At the DFT-r2SCAN level, an O atom (bonded to 2 Ga and 1 Zn; 3.24 Å from the defect) at an O vacancy holding one H (charge -1; as H on metal; the missing O was bonded to 2 In and 1 Ga; nearest metals Zn at 1.7 Å, In at 2.0 Å, In at 2.5 Å, Zn at 3.0 Å and Ga at 3.5 Å) in amorphous InGaZnO4 (cooled at 270 K/ps) (remark: not checked against measurements; a learned potential made the glass; it may ionize in a larger cell; metals trap two of the electrons, and in HSE06 such forms are almost never as stable as charge +1; without the cell's charged background, about 0.2 eV higher per unit of positive charge; with the core hole its sign may differ) shows an initial-state O 1s binding-energy shift (relative to its element's mean in the defect-free film) of -0.13 eV and an initial-state O 1s binding-energy shift (relative to the same atom without the defect) of 0.10 eV.